First-principles data

## substitutional Mg at the Ni site 3.3 Å below the Ni/Si-terminated NiSi(010) surface, axis convention b < a < c
rev-vdW-DF2 results
vertical offset of Mg above the highest atoms of the clean substrate: -3.16 angstrom
off-site displacement of Mg: 0.25 angstrom
minimum Mg–Si interatomic distance: 2.47 angstrom
minimum Mg–Ni interatomic distance: 2.59 angstrom
net charge on magnesium (Bader partitioning): 1.49 e
max. host atom displacement: 0.36 angstrom

## Mg substituting for one Ru atom 2.3 Å beneath the stepped Ru(10-15) surface
rev-vdW-DF2 results
vertical offset of Mg above the highest atoms of the clean substrate: -2.35 angstrom
off-site displacement of Mg: 0.07 angstrom
minimum Mg–Ru interatomic distance: 2.61 angstrom
net charge on magnesium (Bader partitioning): 1.50 e
max. host atom displacement: 0.11 angstrom